First-principles data

Compound & Space group & System & Method & Remark & Result \\
\hline
the first transition state in the aqueous cleavage of the Si-Ge bond of SiH(GeH3)(OH)-GeH3 (a cluster model of SiGe) by acid hydrolysis with H3O⁺ & - & 3 further explicit waters, etchant at 1 mol/L, direct path with no adduct; at this point: Si-O forms, Si-Ge breaks and H transfer & B3LYP-D4/C-PCM & - & silicon–germanium separation along the bond to the leaving group 3.350 angstrom; imaginary frequency magnitude 53 1/cm; silicon–oxygen separation along the forming bond 1.699 angstrom; ∠(forming bond, bond to LG) 177 degrees \\
m-HfO$_2$ & - & Y–Mg complex ($\mathrm{Y_{Hf}}$–$\mathrm{Mg_{Hf}}$), charge 0, spin 1/2, about C1 symmetry, nucleus: Mg with 6 O at 1.98 to 2.30 Å, part of the defect, 2.3 Å from the atom with the most spin & HSE06 & the isotropic part lacks core polarization & ²⁵Mg isotropic hyperfine coupling constant 0.77 MHz; ²⁵Mg axial hyperfine parameter b (A∥ = a + 2b) -0.25 MHz \\
hexagonal La$_2$O$_3$ & P-3m1 & Ge–F complex ($\mathrm{Ge_{La}}$–$\mathrm{F_{O}}$), charge -1, spin 1/2, on the O site with 4 La at a mean 2.39 Å, about C1 symmetry, nucleus: Ge with 2 O at 1.93 to 1.99 Å and 1 La at 3.24 Å, part of the defect and with the most spin & HSE06 & this charge is never the stable one; the sign means little, as η is near 1 & ⁷³Ge NQCC (eQV_zz/h) 49.3 MHz; quadrupole asymmetry parameter 0.92 \\
SiO$_2$ layer on Si$_{0.5}$Ge$_{0.5}$(001) strained to match silicon in-plane & - & Si dangling bond (backed by two Si and one Ge, a centre of the Pb family) near the interface, 0.9 Å into the Si0.5Ge0.5 from interface 1, total charge 0, reaction: Si• + H2O → Si-OH + H & HSE06 & one path at one site in one model; the bonds that change differ from those named; the released atom ends up bonded, not free; may include a change elsewhere in the stack; not checked against measurements & saddle-point energy relative to the neutral dangling bond and H$_2$O at infinite separation 0.89 eV; ΔE$_{FS}$ vs. DB⁰ + H$_2$O(g) -0.26 eV \\
hydroxylated β-Ga2O3(010), with 5.8 terminal OH and 5.8 bridging OH per nm² & - & C atom (in C4H10AlO; bonded to 3 H and C; one of 2 alike) of the adsorbed product of the step O-H* + AlMe2(OiPr) → O-AlMe(OiPr)* + CH4, coverage 0.73 per nm² & PBEsol ΔSCF on r2SCAN+rVV10 geometries & not checked against measurements; the product may have lower forms & chemical shift of the C 1s binding energy against C with 3 H and one C as neighbours in the free AlMe2(OiPr) molecule -0.65 eV \\
gaseous Se(NEtMe)2⁻ & - & doublet, in loosely held pieces, anion of: bis(ethylmethylamido)selenium & ωB97X-D3(BJ) & - & zero-point energy 5.926 eV \\
OH-terminated amorphous Al$_2$O$_3$ (7.2 OH/nm²) & - & reaction O-H* + InMe3 → O-InMe2* + CH4 (first ligand exchange), 1.11 nm² supercell & ωB97M-V//r2SCAN+rVV10 & not checked against measurements; one patch of a glass that a learned potential made & adsorption energy of the reactant before it reacts (negative values mean binding) -1.27 eV; overall reaction energy, from separated reactants to separated products -2.32 eV; reaction energy to the adsorbed product state, referenced to the separated reactants, before desorption -2.53 eV; energy cost of desorbing the gaseous product from the surface 0.21 eV \\
β-Si3N4 & P63/m & Mg on Si's site next to Si on N's site, on the N site with 3 Si neighbours at a mean 1.74 Å, net spin 1 μB at charge +2 and 0 μB at charge +1, in a metastable form at charge +1 & DD-r2SCAN & it has rearranged away from the named sites; a lower electronic state was found; such values missed their lab check & emission FWHM at 0 K for electron capture in charge state +2 0.49 eV; FWHM at 0 K of the luminescence from hole capture by a centre of charge +1 0.55 eV \\
ordered Hf$_{0.5}$Zr$_{0.5}$O$_2$ & Pc & N–La complex ($\mathrm{N_{O}}$–$\mathrm{La_{Zr}}$), polar orthorhombic phase, Hf and Zr in alternate (001) planes, charge +1, spin 1/2, on the O site with 2 Hf and 2 Zr at a mean 2.19 Å, about C1 symmetry, nucleus: Zr with 6 O at 1.97 to 2.25 Å and 1 N at 2.17 Å, 2.17 Å from the atom with the most spin & DD-PBE0 on HSE06 geometries & the sign means little, as η is near 1 & C$_Q$(⁹¹Zr) 40.1 MHz \\
hydroxylated (101) face of α-cristobalite (SiO$_2$) bearing 4.9 Q³ silanols per nm² & - & etch step (*O)SiF2(CH3) + HF(g) + NH3(g) → *OH + NH3(g) + SiF3(CH3)(g) (HF breaking the last Si-O back bond, with NH3 as the proton's relay), cell area 1.63 nm² & r2SCAN+rVV10 & the saddle covers only a later part of the step & Δμ$_z$ per cell (TS − initial surface, z pointing out of the surface) 0.02 e Å \\
hydroxylated m-ZrO$_2$(-111) slab with 4.5 bridge-bonded OH per nm² of surface & - & surface O atom (bonded to H and Zr, and to Ga of the adsorbate; 0.9 Å above the adsorbate-free surface's top heavy atom) beside intact adsorbed GaEt3, adsorbate coverage of 0.75 per nm² & PBEsol ΔSCF on r2SCAN+rVV10 geometries & its lab check passed, but had no case like this; a bond of the surface opens & O 1s core-level binding energy (CLBE, from the surface's pre-adsorption vacuum level, aligned to one measured peak) 536.03 eV; binding energy offset of the oxygen 1s photoemission peak from the substrate's own peak 1.20 eV \\
two N atoms substituting for neighbouring Te atoms in the same atomic plane of free-standing monolayer 2H-MoTe$_2$ & - & - & rev-vdW-DF2 & not checked against measurements & E$_{form}$ (neutral, N$_2$(g) and Te(s) reservoirs) 1.14 eV \\
NiSi & Pnma & As-F pair (As on Si's site and F off-centre on a vacant Si site), MnP type structure, 96-site supercell, 2.76 Å apart, on lattice sites 3.16 Å apart, sharing 2 host neighbours, F beside 3 Ni & r²SCAN & - & nearest F–Ni separation 2.01 angstrom; offset Δr(F) from the lattice site 0.55 angstrom \\
the reaction Al(CH3)2Cl* → Al(CH3)Cl* + CH3* on Al-terminated Al3Ta(110) precovered with 8.6 Cl per nm² & - & 1.4 nm² cell & rev-vdW-DF2 & this method missed its lab check on clean surfaces' barriers; the layer has a lower arrangement that the search missed; the surface itself rearranges; may include a further rebuilding of the surface; no saddle, and the path may rise further & energy of the highest point on the proposed path relative to the gas-phase reactant 0.68 eV \\
reaction Ru(Me-amd)2(CO)* → Ru(Me-amd)(CO)* + Me-amd* on Al/Ru-terminated RuAl(110) & - & Me-amd: N,N'-dimethylacetamidinate & harmonic transition-state theory on optB88-vdW//rev-vdW-DF2 & the same calculation in rev-vdW-DF2 missed its lab check on barriers & log10 k$_f$(200 °C) in s⁻¹ 8.7; log10 k$_f$(300 °C) in s⁻¹ 9.8; log10 k$_f$(400 °C) in s⁻¹ 10.5; log10 of the reverse reaction rate per site in s⁻¹ at unit coverages and 300 °C 6.3 \\
α-quartz GeO2 & P3121 & Al on Ge's site next to a vacancy of O, in its lowest form at each charge & r²SCAN & the pair may not be bound; not checked against measurements & V$_{rel}$ (q = -1, E$_F$ = VBM) -2.2 Å^3; charge-state -1 relaxation volume, Fermi level pinned to the conduction band edge -8.9 Å^3; ∂E^f/∂ε$_{biax}$, (001) plane, tensile ε > 0, q = -1, E$_F$ = VBM -15 meV/%; minimum ∂E$_{form}$/∂ε over orientations, uniaxial tension along [100] with lateral relaxation, charge state -1, Fermi level at E$_v$ -17 meV/%; upper limit over orientations of the formation energy vs. tensile strain slope, uniaxial stress along [100], charge -1, Fermi energy at the valence band edge 6 meV/% \\
CHCHCCHC* on Co/Si-terminated CoSi$_2$(110) & - & - & RPBE//rev-vdW-DF2 & the same calculation in rev-vdW-DF2 missed its lab check & formation energy w.r.t. CH$_4$(g) + H$_2$(g) 7.08 eV \\
otherwise hydrogen-terminated diamond(111) & - & reaction H(g) + NH2* → NH* + H2(g) (abstraction by a radical) at a surface C atom, adjacent C-H group, surface supercell of 0.88 nm² & HSE06-D3(BJ)//r2SCAN+rVV10 with a CCSD(T) cluster correction & not checked against measurements & adsorption energy of the reactant before it reacts (negative values mean binding) 0.01 eV; overall reaction energy, from separated reactants to separated products -0.15 eV; reaction energy to the adsorbed product state, referenced to the separated reactants, before desorption -0.21 eV; energy cost of desorbing the gaseous product from the surface 0.06 eV \\
NiAl & Pm-3m & K on Ni's site & r²SCAN & - & Bader charge on K 0.36 e; local magnetic moment on K 0 μB; V$_{rel}$ 19.2 Å^3; nearest K–Al separation 2.69 angstrom; nearest K–Ni separation 2.92 angstrom \\
reaction 1/2 [Cu(Me-amd)]2(g) → Cu(s) + 1/2 HMe-amd(g) + 1/2 CH3NC(CH3)NCH2(g) & - & HMe-amd: N,N'-dimethylacetamidine, Me-amd: N,N'-dimethylacetamidinate & r2SCAN+rVV10//rev-vdW-DF2 & this method missed its lab check, putting depositions too far uphill & ΔE$_{el}$ for the reaction 0.01 eV; ΔG$_{rxn}$ (200 °C, each gas at 1 bar) -0.50 eV; ΔG$_{rxn}$ (300 °C, each gas at 1 bar) -0.60 eV; ΔG$_{rxn}$ (400 °C, each gas at 1 bar) -0.70 eV \\
HfO$_2$-on-SiO$_2$ dielectric stack on the (001) surface of silicon & - & Si atom (bonded to 1 O at 1.66 Å, 1 S at 2.13 Å and 2 Si at 2.29 to 2.31 Å; bonded to the added S; 0.8 Å into the Si from the Si/SiO2 interface at the channel's upper face) at a Si dangling bond (backed by two Si and one O) with added SH (charge 0; at the Si/SiO2 interface at the channel's upper face) in a stack & PBEsol ΔSCF on HSE06 geometries & atoms' shifts narrowly missed their lab check; one small model of the interface; the frozen core made Si's shifts 12% too large in test molecules & BE(Si 2p) − mean BE(Si 2p inside defect-free Si) 1.12 eV; initial-state Si 2p CLS vs. the mean line of the defect-free Si interior 0.64 eV; final-state component of the Si 2p CLS (vs. defect-free Si interior average) 0.48 eV \\
4H-SiC & P63mc & Ga on Si's site next to O on C's site, 4H polytype, charge 0, spin 1/2, on the hexagonal site of Si and the quasi-cubic site of C, about C1 symmetry, nucleus: Si with 4 C at 1.88 to 1.90 Å, 2.88 Å from the atom with the most spin & HSE06 & the isotropic part lacks core polarization & A$_{iso}$(²⁹Si) -51.9 MHz; axial component b of the ²⁹Si hyperfine tensor (A∥ = a + 2b) -2.04 MHz \\
single Mo adatom on Au(111) with both in-plane lattice constants reduced by 1.5% & - & - & transition-state theory on PBEsol with r2SCAN+rVV10's prefactor & not checked against measurements; the adatom is metastable, as it's lower once it enters or rearranges the surface; only a scale, as the barrier is under 3 kT & adatom hop rate per path along the easy diffusion direction at 25 °C 1.3e+11 s⁻¹; adatom hop rate per path along the easy diffusion direction at 100 °C 2.2e+11 s⁻¹; adatom hop rate per path along the easy diffusion direction at 250 °C 3.9e+11 s⁻¹; adatom hop rate per path along the easy diffusion direction at 400 °C 5.4e+11 s⁻¹ \\
MoP & P-6m2 & Nb diffusion by exchange with a vacancy, occupying the Mo lattice site, associated with a missing Mo atom & RPBE on r2SCAN geometries & not checked against measurements; a structure wasn't relaxed in its final electronic state; activation energies built on it missed their lab check & E$_m$ in the (001) plane 3.89 eV; upper bound on the migration barrier for three-dimensional diffusion 5.13 eV; energy of the highest solute–vacancy exchange transition state above the lowest-energy solute–vacancy pair 3.65 eV \\